Simulation summary

1. B1 Be2 F2 O3 Rb1(0001) surface (R32, rhombohedral), another cut of the same face: r2SCAN meta-GGA (remark: may be polar) surface energy σ 1.69 J/m^2
2. Cr3Mn2 (I4/mmm), (110) surface: r2SCAN+rVV10 surface energy σ 2.44 J/m^2
3. Bi1 Fe1 Mo1 O7 Sb1(1 1 $\bar{2}$) surface (Cc, monoclinic): r2SCAN+rVV10 surface energy σ 0.70 J/m^2
4. Mn1 Rh1 Si1(1 1 2) surface (Pnma, orthorhombic): r2SCAN meta-GGA surface energy σ 1.76 J/m^2
5. O1 Zr3(0 2 1) surface (Cmc2$_{1}$, orthorhombic): DFT (PBEsol) surface energy σ 1.87 J/m^2
6. ScW2Re2C4 (P-3m1), (01-12) surface: r2SCAN meta-GGA surface energy σ 2.67 J/m^2
7. Na6 O6 W1(2$\bar{1}$$\bar{1}$3) surface (R$\bar{3}$, rhombohedral): r2SCAN meta-GGA surface energy σ 0.76 J/m^2
8. CrTc2O2F7 (C2), (10-1) surface: r2SCAN+U surface energy σ 1.22 J/m^2
9. Mn2GeC (P63/mmc), (20-21) surface: r2SCAN meta-GGA surface energy σ 1.43 J/m^2
10. Cu1 N3 Zr2(0001) surface (P6$_{3}$/mmc, hexagonal): r2SCAN meta-GGA (remark: may be polar) surface energy σ 1.70 J/m^2
11. Ni8 Ti3 Zn5(1 1 1) surface (Pm$\bar{3}$m, cubic), without spin polarization: DFT (PBEsol) surface energy σ 2.15 J/m^2
12. Mn1 Zn2(0 0 1) surface (I4/mmm, tetragonal): r2SCAN meta-GGA surface energy σ 1.26 J/m^2
13. Ti$_{4}$CrFeC$_{4}$H$_{2}$(1 1 0) surface (P4mm, tetragonal): DFT (PBEsol) surface energy σ 1.97 J/m^2
14. Ge1 Mn4(1 0 0) surface (I4/m, tetragonal): r2SCAN meta-GGA surface energy σ 1.68 J/m^2
15. CdZn2TeSe2 (Cc), (30-1) surface: r2SCAN+rVV10 surface energy σ 0.44 J/m^2
16. Ca4P2Te (I-42d), (110) surface: r2SCAN meta-GGA surface energy σ 0.78 J/m^2
17. Mn1 O13 Te6(10$\bar{1}$1) surface (R$\bar{3}$, rhombohedral): r2SCAN+U surface energy σ 0.42 J/m^2
18. H4 O4 Os1 Th3(1 0 2) surface (P4/mmm, tetragonal): r2SCAN+rVV10 (remark: perhaps lowered by a distortion) surface energy σ 1.16 J/m^2
19. Co1 Ga1 Ni6(1 1 2) surface (P4/mmm, tetragonal): r2SCAN meta-GGA surface energy σ 2.23 J/m^2
20. Ag4 Ba1 Bi4 Sr3(10$\bar{1}$2) surface (P$\bar{3}$m1, trigonal): r2SCAN+rVV10 surface energy σ 0.71 J/m^2
21. In1 Ti1(2 1 1) surface (P4/mmm, tetragonal): DFT (PBEsol) surface energy σ 1.54 J/m^2
22. Cs2 K6 P3 Rb1(0001) surface (P$\bar{3}$m1, trigonal): r2SCAN meta-GGA surface energy σ 0.10 J/m^2
23. Na1 Sc1 Te2(10$\bar{1}$7) surface (R$\bar{3}$m, rhombohedral): r2SCAN+rVV10 surface energy σ 0.47 J/m^2
24. Al1 B1 O4 V1(0 0 1) surface (Imma, orthorhombic): r2SCAN meta-GGA surface energy σ 0.88 J/m^2